Computed values

InAg in C2/m, #12
functional: r2SCAN+SOC
density of states within about 0.2 eV of the Fermi level: 0.295 states/eV per atom
mean Fermi velocity: 12.42 10⁵ m/s